Formula	Space group	Case	Method	Remark	Result
ScSi (scandium silicide)	Cmcm, orthorhombic	Sc randomly substituted for Si, 6.2 defects per 100 lattice sites, i.e. 12% of the Si sublattice, static lattice, directionally averaged	r2SCAN + Kubo-Greenwood on PBEsol geometries	not checked against measurements	ρ0 162 μΩ·cm; specific residual resistivity of the defects ρ0/c 26 μΩ cm per % of sites
the gas-phase reaction SiBr2Cl2 → SiBrCl2 + Br	-	-	CCSD(T)//PBE0-D3(BJ)	-	298 K enthalpy of reaction 376.7 kJ mol⁻¹